Simulation summary

Si3CSn2 in Imm2, (010) surface plane, 11.8 Å film by vdW-DF-cx -> work function 4.36 eV